Relaxed structures from a DFT study of these cases:
- Rh in place of one Pt atom in the top plane of the Pt(111) surface
- Rh in place of one Pt atom 2.3 Å below the Pt(111) surface
- Rh in place of one Pt atom 4.6 Å below the Pt(111) surface

They can include metastable forms, forms that only their symmetry keeps from distorting, and reference structures, such as a clean host or a free molecule. Many lattices were held, and may come from another functional. Learned potentials proposed many of the starting structures, and made any amorphous part.

A slab (41 Pt and 1 Rh atoms), relaxed in rev-vdW-DF2 with the first 14 atoms held:
42
Lattice="7.3901 0 0 -3.695 6.4 0 0 0 24.9" pbc="T T F"
Pt 4.223 0.61 5.5
Pt -0.528 1.524 5.5
Pt 2.111 2.438 5.5
Pt 4.751 3.352 5.5
Pt 0 4.267 5.5
Pt 2.639 5.181 5.5
Pt -2.112 6.095 5.5
Pt 5.807 0.305 7.781
Pt 1.056 1.219 7.781
Pt 3.695 2.133 7.781
Pt -1.056 3.048 7.781
Pt 1.584 3.962 7.781
Pt 4.223 4.876 7.781
Pt -0.528 5.79 7.781
Pt 0.001 0 10.055
Pt 2.639 0.915 10.055
Pt 5.28 1.829 10.055
Pt 0.528 2.742 10.055
Pt 3.168 3.656 10.055
Pt -1.584 4.572 10.055
Pt 1.056 5.485 10.053
Pt 4.223 0.609 12.323
Pt -0.528 1.521 12.33
Pt 2.111 2.44 12.33
Pt 4.752 3.352 12.326
Pt 0.002 4.266 12.322
Pt 2.641 5.181 12.323
Pt -2.107 6.096 12.329
Pt 5.806 0.304 14.602
Pt 1.058 1.219 14.602
Pt 3.7 2.131 14.597
Pt -1.051 3.051 14.597
Pt 1.586 3.965 14.602
Pt 4.222 4.876 14.597
Pt -0.523 5.788 14.601
Rh 1.06 5.486 16.816
Pt 2.656 0.914 16.894
Pt 5.287 1.819 16.894
Pt 0.527 2.754 16.894
Pt 3.161 3.658 16.893
Pt -1.573 4.58 16.894
Pt 3.693 6.39 16.895

A slab (41 Pt and 1 Rh atoms), relaxed in rev-vdW-DF2 with the first 14 atoms held:
42
Lattice="7.3901 0 0 -3.695 6.4 0 0 0 24.9" pbc="T T F"
Pt 4.223 0.61 5.5
Pt -0.528 1.524 5.5
Pt 2.111 2.438 5.5
Pt 4.751 3.352 5.5
Pt 0 4.267 5.5
Pt 2.639 5.181 5.5
Pt -2.112 6.095 5.5
Pt 5.807 0.305 7.781
Pt 1.056 1.219 7.781
Pt 3.695 2.133 7.781
Pt -1.056 3.048 7.781
Pt 1.584 3.962 7.781
Pt 4.223 4.876 7.781
Pt -0.528 5.79 7.781
Pt 0.527 2.742 10.05
Pt 7.388 0 10.055
Pt 2.636 0.91 10.055
Pt 5.275 1.832 10.055
Pt 3.167 3.656 10.055
Pt -1.584 4.572 10.055
Pt 1.06 5.485 10.055
Pt 4.221 0.608 12.321
Pt -0.532 1.525 12.318
Pt 2.108 2.434 12.318
Pt 4.745 3.361 12.335
Pt 0.001 4.266 12.317
Pt 2.647 5.178 12.334
Pt -2.121 6.087 12.334
Pt 5.812 0.296 14.584
Pt 1.051 1.206 14.584
Pt 3.694 2.142 14.584
Pt -1.068 3.053 14.584
Pt 1.591 3.965 14.583
Rh 4.219 4.875 14.585
Pt -0.542 5.785 14.584
Pt 2.637 0.916 16.882
Pt 5.276 1.825 16.881
Pt 0.524 2.742 16.873
Pt 3.171 3.662 16.867
Pt -1.597 4.573 16.868
Pt 1.049 5.484 16.881
Pt 3.694 6.389 16.869

A slab (41 Pt and 1 Rh atoms), relaxed in rev-vdW-DF2 with the first 14 atoms held:
42
Lattice="7.3901 0 0 -3.695 6.4 0 0 0 24.9" pbc="T T F"
Pt 4.223 0.61 5.5
Pt -0.528 1.524 5.5
Pt 2.111 2.438 5.5
Pt 4.751 3.352 5.5
Pt 0 4.267 5.5
Pt 2.639 5.181 5.5
Pt -2.112 6.095 5.5
Pt 5.807 0.305 7.781
Pt 1.056 1.219 7.781
Pt 3.695 2.133 7.781
Pt -1.056 3.048 7.781
Pt 1.584 3.962 7.781
Pt 4.223 4.876 7.781
Pt -0.528 5.79 7.781
Pt 7.388 0.002 10.051
Pt 2.64 0.911 10.051
Pt 5.277 1.838 10.064
Pt 0.532 2.744 10.051
Pt 3.179 3.655 10.064
Pt -1.589 4.563 10.064
Pt 1.057 5.486 10.055
Pt 4.229 0.622 12.316
Pt -0.534 1.533 12.315
Pt 2.126 2.44 12.315
Rh 4.753 3.352 12.319
Pt -0.01 4.264 12.316
Pt 2.65 5.171 12.316
Pt -2.114 6.083 12.314
Pt 5.811 0.303 14.584
Pt 1.058 1.22 14.581
Pt 3.703 2.141 14.572
Pt -1.061 3.05 14.572
Pt 1.583 3.962 14.585
Pt 4.229 4.869 14.571
Pt -0.524 5.795 14.585
Pt 0.006 0 16.886
Pt 2.645 0.922 16.887
Pt 5.282 1.832 16.884
Pt 0.527 2.747 16.887
Pt 3.172 3.661 16.884
Pt -1.579 4.576 16.885
Pt 1.06 5.489 16.895
